Simulation summary

- a-InGaZnO (In:Ga:Zn = 1:2:1), Ga atom (bonded to 5 O; 3.52 Å from the defect) at an O vacancy holding one H (charge -1; as H on metal; the missing O was bonded to 1 In and 2 Zn; nearest metals Zn at 1.7 Å, Zn at 1.9 Å, In at 2.3 Å, Ga at 3.3 Å and Ga at 3.7 Å): LAK on r2SCAN geometries (remark: such values missed their lab check; a learned potential made the glass; metals trap two of the electrons, and in HSE06 such forms are almost never as stable as charge +1) nuclear quadrupole coupling constant C_Q of ⁷¹Ga 11.4 MHz
- wurtzite-structure AlN containing 8.33 at.% magnesium and 8.33 at.% zirconium relative to total cations, (0001) film, +3% biaxial strain, one Al40Mg4Zr4N48 SQS, lowest-barrier unconstrained switching path found, 48 f.u.: r²SCAN (remark: not checked against measurements) polarisation switching barrier 62.5 meV per formula unit
- clean Ta-terminated θ-TaN(0001), ordered monolayer of the phosphonic acid C18H39O3P (R-PO(OH)2 → RPO3H* + ½ H2, R = octadecyl), molecules packed at 3.36 per nm², 1 to a cell: BEEF-vdW on rev-vdW-DF2 geometries (remark: this kind of calculation missed its lab check; such changes were mostly too negative; a packing that reacted further is lower, so the layer may not last) work function shift relative to the uncoated surface -2.93 eV
- reactant complex of the gas-phase ligand exchange Ru(MeCp)2 + Al(CH3)3 → Ru(MeCp)(CH3) + Al(MeCp)(CH3)2, total electron spin 0: ωB97X-D3(BJ) aluminum–carbon distance for the bond that the reaction forms 2.95 Å, MBO(Al–C) for the bond formed during the reaction 0.05
- an NbOI2-type monolayer of TiOCl2, relaxed from a polar start: r²SCAN (remark: not checked against measurements; another form is lower than the polar one) lattice vector length along the metal-oxygen chain axis 3.764 Å, lattice parameter along the halogen-bridged axis 6.975 Å, thickness from atomic positions (z_max − z_min) 3.35 Å, metal dimerization, long minus short metal-metal distance across the halogen bridges 0.000 Å, in-plane electric polarisation (P_2D) 222 pC/m, effective charge from the dipole moment per metal atom divided by its polar displacement 9.0 e
- bare monoclinic HfO2(-111), C atom (in C9H17N2Zr; bonded to 3 H and N; 1.7 Å above the adsorbate-free surface's top heavy atom; one of 3 alike) of the adsorbed product of the step ZrCp(NMe2)3 → Zr(C5H5)(NMe2)2* + NMe2*, coverage 0.76 per nm²: PBEsol ΔSCF on r2SCAN+rVV10 geometries (remark: not checked against measurements; the product may have lower forms) carbon 1s binding energy minus that of carbon bonded to 3 hydrogen atoms and one nitrogen atom in gaseous ZrCp(NMe2)3 -0.16 eV
- non-crystalline In-Ga oxide of metal composition In:Ga = 2:1, O atom (bonded to 2 In and 1 Ga; 3.19 Å from the defect) at an O vacancy (charge 0; the missing O was bonded to 1 In and 2 Ga; nearest metals In at 1.8 Å, Ga at 1.8 Å, Ga at 2.7 Å, Ga at 3.0 Å and In at 3.6 Å): r²SCAN (remark: not checked against measurements; a learned potential made the glass; the structure isn't a minimum in HSE06; it may ionize in a larger cell; with the core hole its sign may differ) initial-state O 1s core-level shift (CLS) from the mean O binding energy in the defect-free film -0.49 eV, initial-state ΔBE(O 1s) vs. the same atom without the defect 0.07 eV
- reaction CCHCHCC* → CHCHC* + C2* on Al-terminated D0₂₃-ZrAl3(110): optB88-vdW//rev-vdW-DF2 (remark: not checked against measurements) energy change of the surface reaction, each species adsorbed on its own 0.47 eV
- bare (0001) β-Si3N4, F atom (bonded to Si of the surface; F-surface Si 1.58 Å; one of 2 alike) of the adsorbed product of the step WF5* → WF4* + F* (earlier: WF6 dissociates at its bond to F), surface coverage 0.67 nm⁻²: r2SCAN ΔSCF on r2SCAN+rVV10 geometries (remark: not checked against measurements; the surface is metastable, as it has a lower form; the product may have lower forms) F 1s binding energy shift relative to F bonded to W in gas-phase WF6 -1.81 eV, F 1s binding-energy shift excluding final-state relaxation, relative to F bound to W in gaseous WF6 -1.14 eV, F 1s core-level shift minus its initial-state part, relative to F bonded to W in gas-phase WF6 -0.67 eV
- pristine (0001) facet of α-phase Al2O3, Si atom (bonded to 2 F, and to O of the surface) of intact adsorbed SiF2, surface coverage 0.73 nm⁻²: HSE06 ΔSCF on r2SCAN+rVV10 geometries (remark: not checked against measurements; partly dissociated, with a bond stretched by over 18%; at best metastable, as a reacted form is lower) Si 2p3/2 core-level shift with respect to Si bound to 2 F atoms in gaseous SiF2 -2.77 eV
- α-cristobalite SiO2(101) with a single-silanol density of 4.9 nm⁻², gain peak (mostly the O-H stretch of OH bonded to Hf and Si) in the infrared difference spectrum (after less before, reacting groups only, field normal to the surface, 20 cm-1 line width) of the step O-H* + Hf(NEt2)4 → O-Hf(NEt2)3* + HNEt2, lateral cell size 1.6 nm²: r2SCAN+rVV10 (remark: such values missed their lab check in r2SCAN+rVV10; the product may have lower forms) harmonic wavenumber 3685 cm-1
- wurtzite Al0.75Sc0.25N with C on 2.08% of the anion sites and O on 2.08% of the anion sites, stress-free, one quasi-random Al36Sc12CN46O cell, uniform polarization reversal through the layered hexagonal structure: LDA (remark: the same calculation in r2SCAN+rVV10 missed its lab check; real films switch at far lower fields) forward-switching intrinsic E_c, from the steepest gradient of the energy–polarization path 12.0 MV/cm, intrinsic switching field from the maximum slope of the energy path, backward 11.8 MV/cm
- gas-phase dissociative ionization e⁻ + W(CO)4(thf) → W(CO)3(thf)⁺ + CO + 2 e⁻, thf: tetrahydrofuran: B2GP-PLYP-D3(BJ)//ωB97X-D3(BJ) (remark: not checked against measurements) thermochemical threshold at 0 K 8.93 eV
- amorphous GeO2, reaction Ge-O + HCl → Ge-Cl + H-O of one molecule with one Ge-O bond, at one 1.74 Å bond picked for a low product, with the attacked Ge bonded to 4 O, and the leaving O to 2 Ge at an angle of 136° to the bond: r2SCAN on r2SCAN+rVV10 geometries (remark: the same calculation in r2SCAN+rVV10 missed its lab check on reaction energies; a learned potential made the glass; the attacked bond doesn't fully break) overall reaction energy from the free gas molecule and guest-free glass to the product (negative if downhill) -0.74 eV
- TiTaN2 (I41/amd), Ag on Ta's site, an ordered alloy: r²SCAN QTAIM atomic charge q(Ag) 0.53 e, μ(Ag) 0 μB, Ω_rel 5.7 Å^3, shortest silver-nitrogen distance 2.25 Å
- Si3Ge in the P-4m2 structure with 6.25% substitution of Ge by Ti (7.5×10²⁰ cm⁻³), ordered alloy, periodically repeated neutral dopants, lattice constants fixed at the undoped r2SCAN values, no SOC: TASK on r2SCAN geometries (remark: not checked against measurements; the conduction band edge is ill-defined) doping-induced shift of the lowest level of the split conduction band edge -0.142 eV, spectral weight of the lowest CBM-derived level 47 %, shift with doping of the next-to-lowest level of the split conduction band minimum (CBM) 0.321 eV, unfolded spectral weight of the second-lowest component of the split conduction band minimum 39 %